With revTPSS, we obtain for tetragonal NdPd₂As₂ (neodymium palladium arsenide) [I4/mmm, tetragonal] a density of states within about 0.2 eV of the Fermi level of 0.901 states/eV per atom, a spin polarisation near the Fermi level of 58.80 % and a largest spin moment on one atom of 3.040 μB.

Calculations on CoPtPd [P3m1] with PBEsol yield a density of states within about 0.2 eV of the Fermi level of 1.054 states/eV per atom, a mean Fermi velocity of 3.828 10⁵ m/s, a spin polarisation near the Fermi level of -63.63 % and a largest spin moment on one atom of 1.964 μB.

With HSE06@PBE, we obtain for a sheet of BiSb3Se4Te2 (+1.6% biaxial strain in its plane) a calculated smallest direct gap of 1.483 eV.

Calculations on Pt$_4$TaS$_{10}$ [C2/m, #12] (ε$_{biax}$ = -3% in the (100) plane, all other strains zero) with PBE+D3(BJ) yield an energy relative to the unstrained cell of 19.34 meV/atom and a mean in-plane stress, positive in tension of -5.899 GPa.